Computed values

[r2SCAN] PdPt9Cu2 (P4/mmm): elastic stiffness constant C11 = 322 GPa, elastic stiffness constant C12 = 218 GPa, elastic stiffness constant C13 = 208 GPa, elastic stiffness constant C33 = 322 GPa, elastic stiffness constant C44 = 96.6 GPa, elastic stiffness constant C66 = 109 GPa
[r2SCAN] tetragonal MnCoZn (I4mm, no. 107): elastic stiffness constant C11 = 181 GPa, elastic stiffness constant C12 = 112 GPa, elastic stiffness constant C13 = 108 GPa, elastic stiffness constant C33 = 159 GPa, elastic stiffness constant C44 = 124 GPa, elastic stiffness constant C66 = 130 GPa